First-principles data

At the DFT-PBE level, a slab model of the (100) surface of silica (approximately 8 Å thick, with S on the outermost O sites) shows a VBM depth below vacuum of 4.3 eV.